DFT results

r²SCAN gives tetragonal NiZnGa2 [#136] a mean surface energy of the equilibrium shape of 1.04 J/m², a flatness of the equilibrium shape of 1.12, an elongation of the equilibrium shape of 1, a sphericity of the equilibrium shape of 0.94 and a formation energy of a 5 nm particle of -0.099 eV per atom.